Simulation summary

PmBr$_3$ (P6$_3$/mmc) by r2SCAN+rVV10 → formation energy -2.0 eV/atom
(010)-oriented Cd$_{11}$V(CN$_2$)$_{12}$ surface (C2/m) by r2SCAN meta-GGA → surface energy 0.6 J/m2
AgTh$_4$Se$_3$ (I4/mmm) by r2SCAN+rVV10 → shear modulus 39 GPa, Young's modulus 104 GPa
NaYSe$_2$ (R$\bar{3}$m) by HSE06 hybrid DFT → calculated least direct gap 3.73 eV, calculated band gap with spin-orbit coupling 2.53 eV
Ag$_2$Cd$_2$SnSe$_5$ (C2/m) by r2SCAN+rVV10 → volume 22 Å³/atom
PdAs$_2$ (Pa$\bar{3}$) by r2SCAN+rVV10 → surface energy of the lowest termination of the easiest face 1.07 J/m²
TiW (Cmmm) by r2SCAN meta-GGA → shear modulus 56 GPa, Young's modulus 154 GPa
Lu$_2$CoAl$_4$Ge$_2$ (I4/mmm) by r2SCAN meta-GGA → bulk modulus 103 GPa
SbAsTeSe$_2$ (R3m) by r2SCAN+D4 → barrier to sliding 2.01 meV/Å², barrier to sliding, at the harder gap if there are two 2.01 meV/Å²
(001)-oriented AcNbO$_4$ surface (I4$_1$/a) by RPBE → adsorption energy of H by RPBE 1.52 eV
MgCdSi$_2$P$_4$ (I$\bar{4}$2m) by HSE06 hybrid DFT → calculated band gap 1.4 eV
MgPd (P4/mmm) by r2SCAN meta-GGA → density 6.93 g/cm³, cohesive energy 3.62 eV/atom, states at Fermi level 0.323 per eV per atom